Calculated properties

- scheelite LuVO4: DFT-PBEsol unit-cell edge length a 4.958 Å, unit-cell edge length c 10.95 Å, mass per unit volume 7.154 g/cm³, avg. NN distance r_NN 1.821 Å, shortest interatomic contact 1.727 Å [observed: LuVO4 (zircon type, I41/amd): density 6.23 g/cm³]
- trigonal K2GeF6, (10-10)-oriented surface, 14.6 Å film: RPBE calculated bandgap energy 6.2 eV
- ScNbC2 in R-3m, #166: DFT (r2SCAN) (remark: without LO-TO splitting) top zone-centre optical mode 705 cm⁻¹
- 2H epsilon-GaSe, 2D slab, 4 layers: rev-vdW-DF2 EA 4.4 eV [observed: GaSe (phase not stated): electron affinity 3.35 eV]
- SrCdSi3 in I4mm, (100) surface, 9.3 Å film: DFT-PBEsol surface energy 0.7 J m⁻²
- anti-NiAs-type RhB, (10-10)-oriented surface, 8.7 Å film: DFT-PBEsol electronic density of states near the Fermi level (within about 0.2 eV) 0.230 states/eV per atom
- NaTiWO4 in P3m1, #156, 2D slab, 1 layer: r²SCAN+D3(BJ) cleavage energy E_cl 0.7 J m⁻²
- 3R-NbS2, 2D slab, 3 layers: DFT (LDA) work function 6.4 eV